ωB97M-V without VV10//ωB97X-D3(BJ) predicts that gaseous TiCl3(Me-amd) (name: trichloro(N,N'-dimethylacetamidinato)titanium) (remark: not checked against measurements) has a static isotropic electronic polarizability α_iso of 21.7 Å3.

ωB97M-V without VV10//ωB97X-D3(BJ) gives gaseous MgCp(OtBu) (name: (tert-butoxo)(cyclopentadienyl)magnesium) (remark: not checked against measurements) a static isotropic electronic polarizability α_iso of 18.8 Å3.

ωB97M-V without VV10//ωB97X-D3(BJ) gives gaseous Mg(EtCp)(NH2) (name: amido(ethylcyclopentadienyl)magnesium) (remark: not checked against measurements) a static isotropic electronic polarizability α_iso of 16.2 Å3.